Simulation summary

Within HSE06, Mg3Al4O9 (magnesium aluminum oxide) (#2) is found to have a calculated lowest direct bandgap of 6.67 eV, a density of 3.61 g/cm^3 and an E_compound − E_competing phases of 28 meV atom⁻¹. Tl2WO4 (thallium tungsten oxide) (#19) was studied in HSE06, where its calculated E_gap equals 4.18 eV. Within HSE06, Ge2TeS (#14) is found to have a calculated E_gap of 1.13 eV. Hf3GeO8 (#215) was studied in r2SCAN, where its shear modulus equals 99 GPa and its Young's modulus equals 263 GPa. Within r2SCAN+rVV10, Rh2TaVO8 (rhodium tantalum vanadium oxide) (#44) is found to have a density of 7.41 g/cm^3, an E_compound − E_competing phases of 22 meV atom⁻¹ and a cohesive energy per atom of 6.02 eV/atom. Al15Ag16TlSe24S8 (#1) was studied in r2SCANh, where its total magnetic moment per atom equals 0.00 μ_B/atom. Within r2SCAN, Sc2TeS2 (Fddd) (elements: metals) (remark: another defect is cheaper) is found to have an energy cost of the most favourable interchange of two atoms of different species of 6.47 eV. Pt2Bi2O7 pyrochlore was studied in HSE06, where its calculated E_gap equals 2.10 eV. Within HSE06, InSnI3 (Pnma) is found to have a calculated E_gap of 2.34 eV. Within r2SCAN, BiZn2Ta3O12 (bismuth zinc tantalum oxide) (#113) is found to have an E_f of -2.34 eV/atom. Within r2SCAN, the Li-Co-Pt compound LiCoPt2 (#123) is found to have a B0 of 115 GPa. TiFeCo2 (Fm-3m) was studied in r2SCAN, where its maximum local magnetic moment equals 3.17 μB, its magnetization equals 1.35 T, its abs(P(EF)) equals 56 % and its min(E_non-FM) − EFM equals 168 meV per magnetic atom. the Sc-Os compound Sc2Os (#139) was studied in r2SCAN, where its B0 equals 82 GPa. V4Sc2AgKO14 (010) (#7) (slab: large) was studied in the study of adsorption in HSE06 (starting from r2SCAN's structures), where its O adsorption energy (HSE06) equals 3.38 eV. Within r2SCAN, Pt2GaGe (platinum gallium germanide) (#26) is found to have an E_f of -0.62 eV/atom. Within r2SCAN+D4, SbTe2 (#12) is found to have an average volume per atom of 33.7 Å^3/atom. Within r2SCAN, the (311) surface plane of CdIr2Se4 (cadmium iridium selenide) (#227) is found to have a γ_surf of 0.91 J/m². The neutral Zn vacancy in WZn4N4Te (#82) was studied in r2SCAN, where its ΔM_tot per vacancy equals 0.00 μB. Within r2SCAN+rVV10, Be4PoTe3 (010) (#31) is found to have a γ_surf of 0.49 J/m². C15 Co2Zr was studied in r2SCAN, where its calculated E_gap equals 0.00 eV. Sr2CuO3 (strontium copper oxide) (#71) was studied in r2SCAN+U, where its B0 equals 108 GPa. Within r2SCAN+rVV10, RbTa7Mo2N10 (rubidium tantalum molybdenum nitride) (#187) is found to have an average volume per atom of 11.1 Å^3/atom. Hf7Pt8Sn4Sb4 (I-4m2) was studied in r2SCAN+rVV10, where its shear modulus equals 62 GPa and its Young's modulus equals 163 GPa. The (100) surface plane of NaCu3Ti4O12 (sodium copper titanium oxide) (#204) (slab: large) was studied in r2SCAN, where its r²SCAN adsorption energy of H equals -2.28 eV. Be2TiO4 (R-3) was studied in r2SCAN, where its EST (electron) equals 0.89 eV, its depth of the electron polaron state below the conduction band minimum equals 1.96 eV and its depth of the self-trapped electron level on Ti equals 1.96 eV. Within r2SCAN, RhFe6NiSr8O24 (#221) is found to have a B0 of 161 GPa. CsCl-type IrTm was studied in r2SCAN, where its E_f equals -1.03 eV/atom. Within r2SCAN+U, NiO3H2 (#19) is found to have a density of 3.66 g/cm^3 and an E_compound − E_competing phases of 127 meV atom⁻¹. Within r2SCANh, In16PdGe7S32 (#12) is found to have an E_f of -0.56 eV/atom. Within HSEsol, Al31Bi2Sb15As16 (P1) is found to have a calculated band gap with SOC of 0.62 eV, a density of 4.31 g/cm^3 and an E_compound − E_competing phases of 50 meV atom⁻¹. BaP2F12 (#113) was studied in HSE06+D3, where its calculated E_gap equals 10.35 eV. BaPdCu (P63/mmc) was studied in r2SCAN+rVV10, where its average volume per atom equals 24.5 Å^3/atom.